amorphous In-Ga mixed oxide with a molar In-to-Ga ratio of 3:1, Ga atom (bonded to 5 O; to 6 O without the defect; 2.23 Å from the defect) at an O vacancy (charge +2; the missing O was bonded to 2 In and 2 Ga; nearest metals Ga at 2.2 Å, Ga at 2.3 Å, In at 2.3 Å, In at 2.4 Å and Ga at 3.6 Å) by DFT (r2SCAN) (remark: such values missed their lab check; a learned potential made the glass) => quadrupole coupling C_Q of ⁷¹Ga 18.9 MHz, field-gradient asymmetry η 0.23
vitreous As$_2$Se$_3$, one HF molecule, at one cell's bottleneck, centred 1.81 Å from the nearest atom of the undisturbed glass, closest contact H to Se 2.14 Å, at the transition state by r²SCAN+rVV10 (remark: a learned potential made the glass; a lower path may be missing) => harmonic wavenumber of the guest with the glass held still (highest mode) 3330 cm-1, harmonic wavenumber of the guest with the glass held still (2nd highest mode) 600 cm-1, harmonic wavenumber of the guest with the glass held still (3rd highest mode) 500 cm-1, harmonic wavenumber of the guest with the glass held still (4th highest mode) 250 cm-1, harmonic wavenumber of the guest with the glass held still (5th highest mode) 90 cm-1